DFT results

Q: What does r2SCAN give for triclinic K$_{2}$Si$_{4}$S$_{9}$ in P1, No. 1?
A: The volume is 23.5 Å³/atom.

Q: What does r2SCAN give for cubic CsBePO$_{4}$ in F$\bar{4}$3m, No. 216?
A: The net moment is 0.00 μB/atom.

Task: estimate the HSE06 result for orthorhombic AuBF$_{4}$ in Ccc2, No. 37.
Answer: theoretical band gap 2.45 eV

Q: What does r2SCAN give for CuNiTe2O8 in P21/c?
A: The density is 6.35 g/cm³, the energy above competing phases is 1 meV/atom and the cohesive energy is 4.00 eV/atom.